With r²SCAN, we obtain for the S_C–H_i center in C (Fd-3m) (in the q = -1 charge state) (remark: such values missed their lab check; one k-point can split like atoms by about 0.3 eV) a carbon 1s initial-state chemical shift in binding energy, referenced to the perfect lattice and averaged over the 2 atoms in the higher-valued of 2 distinct sets lying 2.4 Å from the centre of the defect of -0.56 eV, an initial-state C 1s core-level binding-energy shift relative to the perfect crystal, averaged over 2 atoms 2.5 Å from the defect center of -0.80 eV, an initial-state C 1s core-level binding-energy shift relative to the perfect crystal, averaged over 2 atoms 2.8 Å from the defect center of -0.93 eV, an initial-state C 1s core-level binding energy shift relative to the pristine crystal for an atom 3.1 Å from the defect center of -0.66 eV and an initial-state C 1s core-level binding energy shift relative to the pristine crystal for an atom 3.8 Å from the defect center of -0.83 eV.